Simulation summary

We ran r²SCAN on monoclinic MgAsSe2Br [No. 12] and found that its average electron effective mass is 0.34 m_e.
When BaScF5 [P4/mmm] is calculated with LDA, the average electron effective mass is 3.03 m_e.
We ran r²SCAN on monoclinic PbCd3Se2S2 [No. 5] (remark: doubtful) and found that its average electron effective mass is 0.59 m_e.
When tetragonal Ga2AlP2Sb [No. 119] is calculated with SCAN, the average electron effective mass is 0.12 m_e.
When monoclinic Na2Ag2Br3I [No. 5] is calculated with TASK, the average electron effective mass is 0.46 m_e.
When monoclinic KGaGeSe2S2 [No. 5] is calculated with r²SCAN+D3(BJ) (remark: doubtful), the average electron effective mass is 1.11 m_e.
When triclinic CaInAlCl5F [No. 1] is calculated with HSE06, the average electron effective mass is 1.02 m_e.
When tetragonal ordered Sr0.8Ca0.2O [No. 87] is calculated with HSEsol+SOC (remark: doubtful), the average electron effective mass is 0.51 m_e.